Compound  Space group  System  Method  Calculated band gap [eV]  lab value
ReTi  -  (010)-oriented film, about 9 Å thick ({110} on the underlying cubic axes)  PBE  0.00  -
β-Si3N4  P63/m  (0001) surface, 4.4 Å film  HSE06@PBE  2.60  bulk Si3N4 (amorphous): band gap 5.0 eV (approximate value)
ZrO2  P42/nmc  (100) surface, 3.6 Å film  HSE06@PBE  5.41  bulk ZrO2 (tetragonal, P42/nmc): band gap 5.8 eV
Mg2Sc2AlGaO8  Pm  -  LDA  3.80  -